## α-cristobalite SiO2(101) surface with 4.9 single silanol groups per nm², band of the bend of OH bonded to Ge (the lower in wavenumber of 2 such; one mode per cell) at the reacting site after the step Ge-O-H* + HfCl4 → Ge-O-HfCl3* + HCl (earlier: GeCl4 binds at O-H and loses Cl as HCl, then H2O replaces the grafted group's Cl with OH, releasing HCl (three times)), 1.6 nm² per periodic cell
DFT-PBEsol results
remark: not checked against measurements; the product may have lower forms
integrated IR absorption intensity per cell, polarised along the surface normal: 1.7 km/mol

## zincblende Ge0.5Si0.5, Fe_Si defect, ordered model, q = -2, spin moment 4 μB
DFT-HSE06 results
remark: its small supercell probably lowers the symmetry
on-site force constant of Fe along the softest direction: 10.0 eV/Å²
middle eigenvalue of the on-site force-constant matrix of Fe: 10.2 eV/Å²
maximum principal value of the onsite force-constant tensor Φii of the iron atom: 11.0 eV/Å²

## hydroxyl-terminated beta-Ga2O3 (010) surface carrying 5.8 OH/nm² at terminal sites and 5.8 OH/nm² at bridging sites, C atom (in CH3O3S; bonded to 3 H and S) of the adsorbed product of the step OH* + MeSO3H → O3SMe* + H2O, surface coverage 0.73 nm⁻²
PBEsol ΔSCF on r2SCAN+rVV10 geometries results
remark: its lab check passed, but had no case like this; the product may have lower forms
binding energy Eb of the carbon 1s level with respect to the vacuum level of the surface without adsorbates (calibrated to one measured line): 290.60 eV

## Mo [Im-3m], (100) cleavage through a layer of substitutional Rh on Mo sites, 1 Rh per 4 primitive in-plane unit cells (planar density 2.52 × 10¹⁴ cm⁻²), electrically neutral cell, fracture plane between layers initially 1.58 Å apart
PBEsol on rescaled r2SCAN geometries results
remark: not checked against measurements; may be of another magnetic state
energy per unit cross-sectional area to cleave into two relaxed surfaces: 6.32 J/m2

## Cl at the Ru(0001)/Ta-terminated WC-type TaN(0001) coincidence interface, substituting for Ru 1.2 Å from the interface plane, one solute atom per 1.01 nm², matched at 16:13 surface cells, rotated by 13.9°, TaN strained by 2.2% and 2.2%
DFT-r2SCAN results
remark: not checked against measurements; an idealized interface, with no sites tried inside the TaN
energy of the segregated solute minus that of the solute on a substitutional site in bulk Ru: -1.37 eV

## Al(CH3)3Cl_ads + NiCl_ads → Al(CH3)2Cl_ads + Ni(CH3)Cl_ads over Ni(111)
harmonic transition-state theory on r2SCAN+rVV10//rev-vdW-DF2 results
remark: the same calculation in rev-vdW-DF2 missed its lab check on barriers; a bond is so stretched that an adsorbate may be little more than its pieces; the path may rise further; the path may not begin at the reactant's pose; only an estimate, as no saddle converged
log10 of the site-normalized forward rate constant in s⁻¹ at unit coverages, 200 °C: 12.7
log10 of the site-normalized forward rate constant in s⁻¹ at unit coverages, 300 °C: 12.6
log10 of the site-normalized forward rate constant in s⁻¹ at unit coverages, 400 °C: 12.6

## adsorbed SiH2CH3 on tetragonal WSi2(112) (Si termination, 12.9 O/nm² preadsorbed), slab cell with a surface area of 1.24 nm²
optB88-vdW//rev-vdW-DF2 results
remark: the same calculation in rev-vdW-DF2 missed its lab check on clean surfaces; the surface itself rearranges; an adsorbed state may be short-lived; may include a further rebuilding of the surface
adsorption energy difference from the bare surface (positive if weaker): 0.49 eV

## amorphous In-Zn-O with In:Zn = 1:3, O atom (bonded to 1 In and 3 Zn; 3.77 Å from the defect) at two interstitial H from a split H2 (charge 0; as one H on metal and a hydroxyl; the metals nearest to either H are Zn at 1.6 Å, Zn at 1.7 Å, Zn at 2.5 Å, Zn at 2.5 Å and In at 2.7 Å)
HSE06 on r2SCAN geometries results
remark: such values missed their lab check; a learned potential made the glass; includes a lasting rearrangement of the glass
NQCC C_Q for ¹⁷O: 5.62 MHz

## reaction Hf(N(CH3)2)4(NH)* → Hf(N(CH3)2)3(NH)* + N(CH3)2* on Hf/N-terminated HfN(100)
harmonic transition-state theory on rev-vdW-DF2 results
remark: this method missed its lab check on barriers
decadic logarithm of the forward rate coefficient in s⁻¹ at 200 °C: 6.9
decadic logarithm of the forward rate coefficient in s⁻¹ at 300 °C: 8.1
decadic logarithm of the forward rate coefficient in s⁻¹ at 400 °C: 8.8
log10 of the backward rate constant in site⁻¹ s⁻¹ at 300 °C and unit coverages: 2.6

## NH(ads) on Ir(100), slab cell with a surface area of 1.19 nm²
r2SCAN+rVV10//rev-vdW-DF2 results
remark: the surface itself rearranges; lies above a mixture of thinner and denser layers in rev-vdW-DF2
adlayer formation energy per adsorbate at 9.2/nm², with gaseous NH3 and H2 as reference states: 0.13 eV

## fluorinated α-Al2O3(0001), with 15.3 F per nm², top Al atom (originally bonded to 3 O and 3 F) carrying 2 CF3COO (the surface has 2 F fewer), 1.37 nm² cell
r2SCAN+rVV10 results
remark: a state may be metastable
Al Bader charge: 2.61 e
summed ligand Bader charge: -1.74 e
Δz(Al), outward positive: 0.06 Å
shortest Al-surface bond distance, d_min: 1.76 Å
number of surface bonds retained by the Al atom: 4

## Se-site Sb in free-standing GaSe single layer
DFT-HSE06 results
remark: such values missed their lab check
(+1/0) charge transition level above the VBM: 0.42 eV
(+1/0) charge transition level below the CBM: 2.43 eV
Fermi-level position of the +1/0 charge-state transition, with the vacuum level as zero: -5.89 eV
(0/−1) charge transition level above the VBM: 1.10 eV
(0/−1) charge transition level below the CBM: 1.74 eV
Fermi-level position of the 0/-1 charge-state transition, with the vacuum level as zero: -5.21 eV

## monoclinic HfO2 [P21/c], W on Hf's site next to a vacancy of Hf, net spin 0 μB at charge -2 and 1 μB at charge -3
DFT-HSE06 results
remark: the host also self-traps holes; such barriers missed their lab check, and real ones can be far lower
hole capture barrier from Marcus theory (initial charge state -3): 2.31 eV

## amorphous Si2N2O with 1.7 NH2, 3.4 OH and 3.4 NH per nm², after replacing 3.4 OH per nm² by Br, 1.18 nm² slab cell
r2SCAN+rVV10 results
remark: one patch of a glass that a learned potential made; the starting surface has a lower form
valence band maximum of the slab's upper half relative to vacuum: -6.17 eV
vacuum-referenced CBM projected on the upper half of the slab: -1.14 eV

## amorphous Ga-Zn-O with Ga:Zn = 1:2, O atom (bonded to 4 Zn; 3.95 Å from the defect) at an O vacancy (charge 0; the missing O was bonded to 1 Ga and 3 Zn; nearest metals Ga at 1.4 Å, Zn at 2.0 Å, Zn at 2.4 Å, Zn at 2.5 Å and Ga at 3.4 Å)
HSE06 on r2SCAN geometries results
remark: such values missed their lab check; a learned potential made the glass; includes a lasting rearrangement of the glass
NQCC C_Q for ¹⁷O: -2.13 MHz

## pure Cu (fcc) Σ9 (221)[1-10] symmetric tilt boundary, elongated perpendicular to the interface at 0 K, in-plane lattice constrained, 80-site bicrystal, least width 5.1 Å, interfaces separated by 12 Å, 450 eV cutoff
DFT-r2SCAN results
remark: not checked against measurements; usually a few % past an instability
σ_ideal (peak normal tensile stress): 15.4 GPa